Simulation summary

r²SCAN+rVV10 gives Ti₅Si₄ (001)/RuSb₂ (101) a shortest distance across of 2.37 Å and an interface dipole of -1.26 eV.
r²SCAN+rVV10 gives TiTc (110)/Gd₃NbO₇ (100) a shortest distance across of 2.05 Å and an interface dipole of 1.93 eV.
r²SCAN+rVV10 predicts that I41/amd YSi2(001) on R-3c LaAlO3(01-12) has a shortest distance across of 1.67 Å.
r²SCAN+rVV10 gives YGe (001)/SrBi₂Ta₂O₉ (100) a shortest distance across of 2.08 Å and an interface dipole of -2.24 eV.
r²SCAN+rVV10 gives Ru₂B₃ (101̄2)/CaS (100) a shortest distance across of 1.91 Å and an interface dipole of 1.92 eV.
r²SCAN+rVV10 predicts that Mg (101̄0)/MgO (100) has a shortest distance across of 2.20 Å and an interface dipole of 1.61 eV.
r²SCAN+rVV10 predicts that NiB (111)/LiF (100) has a shortest distance across of 2.71 Å and an interface dipole of 0.688 eV.
r²SCAN+rVV10 gives cubic CdSe (100)/As₂O₅ (100) a shortest distance across of 2.08 Å.
r²SCAN+rVV10 predicts that Mo₂GaC (0001)/LaP (100) has a shortest distance across of 2.42 Å and an interface dipole of 1.44 eV.
r²SCAN+rVV10 gives ScAl₃ (100)/Ba₂PdF₆ (100) a shortest distance across of 1.98 Å.
r²SCAN+rVV10 predicts that PrH₂ (110)/CaBr₂ (010), fit 2 has a shortest distance across of 2.27 Å and an interface dipole of -1.33 eV.
r²SCAN+rVV10 predicts that VTc (100)/AgTaF₆ (001) has a shortest distance across of 1.96 Å and an interface dipole of -0.134 eV.